| compound | space group | system | theory | remark | Cl 2p core-level binding energy shift relative to substitutional Cl on the O site in charge state +1 [eV] | Cl 2p initial-state CLS vs. Cl_O (q = +1) [eV] | core-hole screening contribution to the Cl 2p binding-energy shift with respect to substitutional Cl_O with charge +1 [eV] |
|---|---|---|---|---|---|---|---|
| β-Ga2O3 | C2/m | Ca on Ga's site next to Cl on O's site, charge 0, on the Ga site with 6 O at 1.94 to 2.07 Å and the O site with 3 Ga at 1.84 to 1.94 Å, atom: Cl with 2 Ga at 2.24 to 2.39 Å, 1 Ca at 2.55 Å and 3 O at 2.74 to 2.85 Å, part of the defect | r2SCAN ΔSCF | such values missed their lab check, which had only other elements | -0.49 | -0.61 | 0.12 |